Compound  Symmetry  System  Functional  Remark  Result
HfSnSi₂O₈  I4̄m2, #119  -  PBEsol  -  average electron effective mass 0.42 m₀
LuAuGe  P6₃mc, #186  -  PBE+SOC  doubtful  density of states within about 0.2 eV of the Fermi energy 0.146 states/eV per atom
In₂AlSb₃  P3m1, #156  uniaxial strain ε = +1% along [112̄0]  WC  -  calculated bandgap 0.29 eV
WTiS₂Se₂  P6̄m2, #187  -  GFN1-xTB (tight binding)  without LO-TO splitting  highest optical phonon frequency at Γ 435 1/cm